{"formula": "RhF6 adsorbed on Si-terminated MnP-type RhSi(011) (axes b < a < c) precovered with 3.8 N(CH3)2 per nm²", "case": "1.58 nm² of surface per periodic cell", "xc": "rev-vdW-DF2", "remark": "this method missed its lab check on clean surfaces; the layer rearranges into a higher form than its reference, and a lower one may exist", "adsorption energy, with more negative values meaning stronger binding [eV]": -6.76}
{"formula": "SiHCl3/GaN(10-10), clean surface", "case": "undissociated, 1.01 molecules/nm²", "xc": "ωB97M-V//r²SCAN+rVV10", "remark": "not checked against measurements; at best metastable, as a reacted form is lower in r2SCAN+rVV10", "E_ad (negative values indicate attraction to the surface) [eV]": -0.79}